Calculated properties

Task: estimate the rev-vdW-DF2 result for 1T-TaSe$_2$ ((0001)-plane biaxial strain: -2.25%, cell clamped out of plane) (remark: without LO-TO splitting).
Answer: ω$_{max}$(Γ) 269 1/cm